| formula | system | functional | remark | result |
|---|---|---|---|---|
| F-doped silicon oxide (SiOF) with 7 at.% F (amorphous Si36F8O68 model) | reaction Si-O + HCl → Si-Cl + H-O of one molecule with one Si-O bond, single site picked for low TS energy, d(Si–O) = 1.63 Å, attacked Si coordination 4 O, leaving O coordination 2 Si, ∠Si–O–Si = 132°, results at the TS | r2SCAN+rVV10 | the glass is a bond-switching model; the highest of 2 saddles | partial charge of the attacked silicon from Bader analysis 3.19 e; leaving O Bader charge -1.50 e; AIM charge on the chlorine atom from the reactant molecule -0.75 e; transferred-H Bader charge 0.69 e |
| OSG (SiCOH) with a Si-CH2-Si to Si-O-Si ratio of 1:3 (Si32C16O48H32 cell) | reaction Si-C + HCl → Si-Cl + H-C of one molecule with one Si-C bond, pristine host without the molecule, one typical scissile bond (1.84 Å), target Si bearing 3 O and 1 C, leaving-group C attached to 2 H and 2 Si at 105°, 106° and 132° to the scissile bond | r2SCAN+rVV10 | the glass is a bond-switching model | partial charge of the attacked silicon from Bader analysis 3.15 e; leaving C Bader charge -1.47 e |
| Si-rich a-SiN:H with 13 at.% H (Si52N56H16 model) | reaction Si-N + HF → Si-F + H-N of one molecule with one Si-N bond, at one 1.75 Å bond picked as typical, with the attacked Si bonded to 1 H and 3 N, and the leaving N to 3 Si at angles of 108° and 125° to the bond, before the molecule comes | r2SCAN+rVV10 | the glass is a bond-switching model | partial charge of the attacked silicon from Bader analysis 3.00 e; leaving N Bader charge -2.33 e |
| amorphous SiOCN containing 11 atomic percent hydrogen (modeled as Si40O40N18C10H14) | reaction Si-O + H2O → Si-OH + H-O of one molecule with one Si-O bond, at one 1.66 Å bond picked as typical, with the attacked Si bonded to 2 O, 1 N and 1 C, and the leaving O to 2 Si at an angle of 120° to the bond, at the transition state | r2SCAN+rVV10 | the glass is a bond-switching model; the attacked bond doesn't fully break | partial charge of the attacked silicon from Bader analysis 3.10 e; leaving O Bader charge -1.55 e; AIM charge on the oxygen atom from the reactant molecule -1.42 e; transferred-H Bader charge 0.65 e |
| methylated silica glass (SiCOH) with equal numbers of methyl groups and Si atoms (simulation cell Si22C22O33H66) | reaction Si-CH3 + HF → Si-F + CH4 of one molecule with one Si-CH3 bond, post-reaction structure, single representative site, starting from Si-C length 1.84 Å, attacked Si coordination 3 O + 1 C, leaving C coordination 3 H + 1 Si, angles at C of 109, 111 and 113 deg to the bond | r2SCAN+rVV10 | the glass is a bond-switching model | partial charge of the attacked silicon from Bader analysis 3.27 e; AIM charge on the fluorine atom from the reactant molecule -0.85 e |
| amorphous Si3N4 | reaction Si-N + HF → Si-F + H-N of one molecule with one Si-N bond, at one 1.74 Å bond picked as typical, with the attacked Si bonded to 4 N, and the leaving N to 3 Si at angles of 109° and 130° to the bond, in the product | r2SCAN+rVV10 | a learned potential made the glass; the molecule splits at another bond first; the attacked bond doesn't fully break | partial charge of the attacked silicon from Bader analysis 3.13 e; leaving N Bader charge -2.00 e; AIM charge on the fluorine atom from the reactant molecule -0.88 e; transferred-H Bader charge 0.44 e |
| Si2N2O in the amorphous state | reaction Si-N + H2 → Si-H + H-N of one molecule with one Si-N bond, at one 1.88 Å bond picked for a low transition state and for a low product, with the attacked Si bonded to 4 N, and the leaving N to 3 Si at angles of 89° and 156° to the bond, in the product | r2SCAN+rVV10 | a learned potential made the glass | partial charge of the attacked silicon from Bader analysis 3.00 e; leaving N Bader charge -2.01 e; QTAIM charge of the molecule's attacking H atom -0.67 e; transferred-H Bader charge 0.45 e |
| amorphous Si-O-C network in which 9% of the atoms are C and none are H (model stoichiometry Si42C10O64) | reaction Si-O + H2 → Si-H + H-O of one molecule with one Si-O bond, product of attack on a representative 1.61 Å Si–O bond, attacked Si initially coordinated by 4 O, leaving O by 2 Si at 129° to that bond | r2SCAN+rVV10 | the glass is a bond-switching model; the attacked bond doesn't fully break | partial charge of the attacked silicon from Bader analysis 3.15 e; leaving O Bader charge -1.52 e; QTAIM charge of the molecule's attacking H atom -0.66 e; transferred-H Bader charge 0.69 e |
| amorphous SiC:H dielectric whose H atomic fraction is 42% (represented by Si40C44H60) | reaction Si-Si + H2 → Si-H + H-Si of one molecule with one Si-Si bond, at one 2.4 Å bond picked for a low transition state, with the attacked Si bonded to 3 C and 1 Si, and the leaving Si to 3 C and 1 Si at angles of 96°, 101° and 118° to the bond, in the product | r2SCAN+rVV10 | the glass is a bond-switching model | partial charge of the attacked silicon from Bader analysis 2.77 e; leaving Si Bader charge 2.70 e; QTAIM charge of the molecule's attacking H atom -0.69 e; transferred-H Bader charge -0.68 e |
| a-SiCN:H with 39 at.% H (modeled as Si36N22C28H54) | reaction Si-N + HCl → Si-Cl + H-N of one molecule with one Si-N bond, at one 1.77 Å bond picked for a low transition state, with the attacked Si bonded to 1 H, 1 N and 2 C, and the leaving N to 1 H and 2 Si at angles of 114° and 121° to the bond, with the molecule beside it, before it reacts | r2SCAN+rVV10 | the glass is a bond-switching model | partial charge of the attacked silicon from Bader analysis 2.84 e; leaving N Bader charge -1.94 e; AIM charge on the chlorine atom from the reactant molecule -0.38 e; transferred-H Bader charge 0.32 e |
| amorphous SiO2 network averaging 1/6 OH group per Si atom (model stoichiometry Si36O75H6) | reaction Si-O + H2O → Si-OH + H-O of one molecule with one Si-O bond, product of attack on a representative 1.62 Å Si–O bond, attacked Si initially coordinated by 4 O, leaving O by 2 Si at 142° to that bond | r2SCAN+rVV10 | the glass is a bond-switching model | partial charge of the attacked silicon from Bader analysis 3.24 e; leaving O Bader charge -1.49 e; AIM charge on the oxygen atom from the reactant molecule -1.47 e; transferred-H Bader charge 0.66 e |
| low-k organosilicate glass (SiCOH) with a 2:3 CH3:Si ratio (Si27C18O45H54 supercell) | reaction Si-O + H2S → Si-SH + H-O of one molecule with one Si-O bond, at one 1.63 Å bond picked as typical, with the attacked Si bonded to 3 O and 1 C, and the leaving O to 2 Si at an angle of 148° to the bond, before the molecule comes | r2SCAN+rVV10 | the glass is a bond-switching model | partial charge of the attacked silicon from Bader analysis 3.17 e; leaving O Bader charge -1.64 e |
| Si4O5N2 in the amorphous state | reaction Si-O + NH3 → Si-NH2 + H-O of one molecule with one Si-O bond, transition state of attack on Si bonded to 3 O and 1 N at one representative 1.62 Å bond, displacing O bonded to 2 Si at 124° to that bond | r2SCAN+rVV10 | a learned potential made the glass; the attacked bond doesn't fully break | partial charge of the attacked silicon from Bader analysis 3.21 e; leaving O Bader charge -1.50 e; AIM charge on the nitrogen atom from the reactant molecule -1.58 e; transferred-H Bader charge 0.66 e |
| amorphous SiO2 of ordinary density, built by bond switching | reaction Si-O + NH3 → Si-NH2 + H-O of one molecule with one Si-O bond, at one 1.62 Å bond picked as typical, with the attacked Si bonded to 4 O, and the leaving O to 2 Si at an angle of 157° to the bond, with the molecule beside it, before it reacts | r2SCAN+rVV10 | the glass is a bond-switching model | partial charge of the attacked silicon from Bader analysis 3.27 e; leaving O Bader charge -1.65 e; AIM charge on the nitrogen atom from the reactant molecule -1.20 e; transferred-H Bader charge 0.42 e |
| ZrSiO4 in the amorphous state | reaction Si-O + H2O → Si-OH + H-O of one molecule with one Si-O bond, at one 1.67 Å bond picked as typical, with the attacked Si bonded to 4 O, and the leaving O to 1 Si and 2 Zr at angles of 126° and 129° to the bond, with the molecule beside it, before it reacts | r2SCAN+rVV10 | a learned potential made the glass; other bonds change too | partial charge of the attacked silicon from Bader analysis 3.22 e; leaving O Bader charge -1.52 e; AIM charge on the oxygen atom from the reactant molecule -1.34 e; transferred-H Bader charge 0.67 e |
| borophosphosilicate glass with three B and two P to 14 Si (modelled as Si28B6P4O75) | reaction Si-O + H2O → Si-OH + H-O of one molecule with one Si-O bond, at one 1.66 Å bond picked for a low transition state, with the attacked Si bonded to 4 O, and the leaving O to 1 P and 1 Si at an angle of 123° to the bond, in the product | r2SCAN+rVV10 | the glass is a bond-switching model; other bonds change too; the molecule splits at another bond first | partial charge of the attacked silicon from Bader analysis 3.25 e; leaving O Bader charge -1.47 e; AIM charge on the oxygen atom from the reactant molecule -1.49 e; transferred-H Bader charge 0.70 e |
| hydrogenated amorphous silicon carbonitride (SiCN:H) with 21% H (modelled as Si46N32C26H28) | reaction Si-C + NH3 → Si-NH2 + H-C of one molecule with one Si-C bond, at one 1.91 Å bond picked for a low product, with the attacked Si bonded to 2 N and 2 C, and the leaving C to 1 H and 3 Si at angles of 84°, 114° and 122° to the bond, before the molecule comes | r2SCAN+rVV10 | the glass is a bond-switching model | partial charge of the attacked silicon from Bader analysis 2.94 e; leaving C Bader charge -2.09 e |
| La2Si2O7 in the amorphous state | reaction Si-O + H2O → Si-OH + H-O of one molecule with one Si-O bond, at one 1.61 Å bond picked for a low transition state, with the attacked Si bonded to 4 O, and the leaving O to 1 Si and 2 La at angles of 115° and 144° to the bond, before the molecule comes | r2SCAN+rVV10 | a learned potential made the glass | partial charge of the attacked silicon from Bader analysis 3.21 e; leaving O Bader charge -1.55 e |
| amorphous SiOₓ with x = 1.5 (modelled as Si44O66) | reaction Si-O + HF → Si-F + H-O of one molecule with one Si-O bond, at one 1.66 Å bond picked for a low transition state, with the attacked Si bonded to 3 O and 1 Si, and the leaving O to 2 Si at an angle of 121° to the bond, in the product | r2SCAN+rVV10 | the glass is a bond-switching model | partial charge of the attacked silicon from Bader analysis 2.03 e; leaving O Bader charge -1.46 e; AIM charge on the fluorine atom from the reactant molecule -0.87 e; transferred-H Bader charge 0.67 e |
| methyl-terminated OSG (SiCOH) with Me/Si ≈ 0.33 (Si30C10O55H30 cell) | reaction Si-O + HCl → Si-Cl + H-O of one molecule with one Si-O bond, before reaction, molecule adjacent to a single bond of length 1.62 Å selected for low TS energy, target Si bound to 4 O, departing O bound to 2 Si with a bond angle of 122° | r2SCAN+rVV10 | the glass is a bond-switching model | partial charge of the attacked silicon from Bader analysis 3.25 e; leaving O Bader charge -1.62 e; AIM charge on the chlorine atom from the reactant molecule -0.36 e; transferred-H Bader charge 0.34 e |
| CaMgSi2O6 in the amorphous state | reaction Si-O + H2O → Si-OH + H-O of one molecule with one Si-O bond, at one 1.61 Å bond picked for a low transition state, with the attacked Si bonded to 4 O, and the leaving O to 1 Si and 3 Ca at angles of 94°, 105° and 136° to the bond, with the molecule beside it, before it reacts | r2SCAN+rVV10 | a learned potential made the glass; other bonds change too | partial charge of the attacked silicon from Bader analysis 3.21 e; leaving O Bader charge -1.55 e; AIM charge on the oxygen atom from the reactant molecule -1.37 e; transferred-H Bader charge 0.64 e |
| non-crystalline SiOₓ of composition x = 1.75 (Si40O70 cell) | reaction Si-Si + H2O → Si-OH + H-Si of one molecule with one Si-Si bond, at one 2.32 Å bond picked for a low transition state and as typical, with the attacked Si bonded to 3 O and 1 Si, and the leaving Si to 3 O and 1 Si at angles of 103°, 111° and 119° to the bond, in the product | r2SCAN+rVV10 | the glass is a bond-switching model; other bonds change too | partial charge of the attacked silicon from Bader analysis 3.26 e; leaving Si Bader charge 3.16 e; AIM charge on the oxygen atom from the reactant molecule -1.51 e; transferred-H Bader charge -0.66 e |
| a-Si:H with C_H = 10 at.% (simulation cell: H12Si108) | reaction Si-Si + NH3 → Si-NH2 + H-Si of one molecule with one Si-Si bond, at one 2.37 Å bond picked as typical, with the attacked Si bonded to 4 Si, and the leaving Si to 4 Si at angles of 90°, 96° and 116° to the bond, at the transition state | r2SCAN+rVV10 | a learned potential made the glass; the highest of 2 saddles | partial charge of the attacked silicon from Bader analysis 0.62 e; leaving Si Bader charge -0.26 e; AIM charge on the nitrogen atom from the reactant molecule -1.45 e; transferred-H Bader charge 0.41 e |
| borosilicate glass with four B to 15 Si (modelled as Si30B8O72) | reaction Si-O + HF → Si-F + H-O of one molecule with one Si-O bond, at one 1.63 Å bond picked as typical, with the attacked Si bonded to 4 O, and the leaving O to 2 Si at an angle of 126° to the bond, at the transition state | r2SCAN+rVV10 | the glass is a bond-switching model; the highest of 2 saddles | partial charge of the attacked silicon from Bader analysis 3.27 e; leaving O Bader charge -1.56 e; AIM charge on the fluorine atom from the reactant molecule -0.81 e; transferred-H Bader charge 0.70 e |
| amorphous Si44N62H26 (a model of SiN:H at 20 at.% H concentration) | reaction Si-H + H2 → Si-H + H2 of one molecule with one Si-H bond, at one 1.47 Å bond picked for a low product, with the attacked Si bonded to 1 H and 3 N, and the leaving H to 1 Si, before the molecule comes | r2SCAN+rVV10 | the glass is a bond-switching model | partial charge of the attacked silicon from Bader analysis 2.96 e; leaving H Bader charge -0.66 e |
| HfSiO4 in the amorphous state | reaction Si-O + H2 → Si-H + H-O of one molecule with one Si-O bond, at one 1.62 Å bond picked for a low transition state, with the attacked Si bonded to 4 O, and the leaving O to 1 Si and 2 Hf at angles of 98° and 155° to the bond, at the transition state | r2SCAN+rVV10 | a learned potential made the glass; other bonds change too; the attacked bond doesn't fully break | partial charge of the attacked silicon from Bader analysis 3.22 e; leaving O Bader charge -1.45 e; QTAIM charge of the molecule's attacking H atom -0.49 e; transferred-H Bader charge 0.50 e |
| amorphous MgSiO3 | reaction Si-O + NH3 → Si-NH2 + H-O of one molecule with one Si-O bond, at one 1.61 Å bond picked as typical, with the attacked Si bonded to 4 O, and the leaving O to 1 Si and 3 Mg at angles of 82°, 99° and 113° to the bond, with the molecule beside it, before it reacts | r2SCAN+rVV10 | a learned potential made the glass; other bonds change too | partial charge of the attacked silicon from Bader analysis 3.22 e; leaving O Bader charge -1.62 e; AIM charge on the nitrogen atom from the reactant molecule -1.31 e; transferred-H Bader charge 0.43 e |
| amorphous Hf2Si2O5N2 | reaction Si-N + H2O → Si-OH + H-N of one molecule with one Si-N bond, at one 1.69 Å bond picked for a low transition state, with the attacked Si bonded to 3 O and 1 N, and the leaving N to 1 Si and 3 Hf at angles of 95°, 97° and 138° to the bond, in the product | r2SCAN+rVV10 | a learned potential made the glass; other bonds change too; the attacked bond doesn't fully break | partial charge of the attacked silicon from Bader analysis 3.20 e; leaving N Bader charge -1.80 e; AIM charge on the oxygen atom from the reactant molecule -1.43 e; transferred-H Bader charge 0.41 e |